DFT results

Nb on W's site in free-standing monolayer 2H-WS2
functional: HSE06 hybrid DFT
most stable charge with Fermi level in mid gap: -1 e
highest stable charge: 0.00 e
lowest stable charge: -1 e

vacancy of N in free-standing monolayer ZrNCl (β)
functional: dielectric-dependent range-separated hybrid r2SCAN
remark: a further charge may be stable
most stable charge with Fermi level in mid gap: 1 e
highest stable charge: 2 e
lowest stable charge: 0.00 e

vacancy of P beside a vacancy of P in the same plane in free-standing monolayer phosphorene
functional: rev-vdW-DF2
most stable charge with Fermi level in mid gap: 0.00 e

S adatom adsorbed above the outer Se atomic plane of free-standing monolayer Janus 2H-MoSSe
functional: r2SCAN+rVV10
most stable charge with Fermi level in mid gap: 0.00 e

isolated chromium adatom on an unsupported 2H-MoSe2 monolayer
functional: dielectric-dependent range-separated hybrid r2SCAN
most stable charge with Fermi level in mid gap: 1 e
highest stable charge: 1 e
lowest stable charge: 0.00 e

O_Se in free-standing monolayer 2H-WSe2 under 4% biaxial tensile strain
functional: HSE06 hybrid DFT
most stable charge with Fermi level in mid gap: 0.00 e
only stable charge: 0.00 e

Cl on S's site beside a vacancy of S across the layer in free-standing monolayer 2H-MoS2
functional: HSE06 hybrid DFT
most stable charge with Fermi level in mid gap: 0.00 e
highest stable charge: 1 e
lowest stable charge: -1 e

Sn substitutional at the Te site of freestanding single-layer 2H-MoTe2
functional: r2SCAN+rVV10
most stable charge with Fermi level in mid gap: 0.00 e

Ni_ad on free-standing ML InSe
functional: dielectric-dependent range-separated hybrid r2SCAN
most stable charge with Fermi level in mid gap: 1 e
highest stable charge: 1 e
lowest stable charge: -1 e

Ni_Pt in free-standing monolayer 1T-PtS2
functional: rev-vdW-DF2
most stable charge with Fermi level in mid gap: 0.00 e

N on Se's site in free-standing monolayer 1T-SnSe2
functional: r2SCAN+rVV10
most stable charge with Fermi level in mid gap: 0.00 e

Se on S's site in free-standing monolayer GaS
functional: dielectric-dependent range-separated hybrid r2SCAN
most stable charge with Fermi level in mid gap: 0.00 e
only stable charge: 0.00 e

Ta substitutional at the W site of freestanding single-layer 2H-WTe2
functional: dielectric-dependent range-separated hybrid r2SCAN
remark: a charge is only barely stable
most stable charge with Fermi level in mid gap: -1 e
highest stable charge: 1 e
lowest stable charge: -1 e

Pd_S in free-standing monolayer 1T-SnS2
functional: r2SCAN+rVV10
remark: a further charge may be stable
most stable charge with Fermi level in mid gap: 0.00 e

Mo on an outer site of N in free-standing monolayer MoSi2N4
functional: HSE06 hybrid DFT
most stable charge with Fermi level in mid gap: 0.00 e
only stable charge: 0.00 e

Zn-for-B substitution in a suspended h-BN monolayer
functional: dielectric-dependent range-separated hybrid r2SCAN
most stable charge with Fermi level in mid gap: -1 e
highest stable charge: 1 e
lowest stable charge: -1 e

an adatom of H on free-standing monolayer PdSe2 (pentagonal)
functional: rev-vdW-DF2
most stable charge with Fermi level in mid gap: 0.00 e

Mg_Ga defect in a free-standing GaSe monolayer
functional: HSE06 hybrid DFT
most stable charge with Fermi level in mid gap: -1 e
highest stable charge: 1 e
lowest stable charge: -1 e

Sb_Ga defect in a free-standing GaTe monolayer
functional: HSE06 hybrid DFT
remark: a charge is only barely stable
most stable charge with Fermi level in mid gap: 0.00 e
highest stable charge: 2 e
lowest stable charge: -1 e

Ru_Pt in free-standing monolayer 1T-PtSe2
functional: rev-vdW-DF2
most stable charge with Fermi level in mid gap: 0.00 e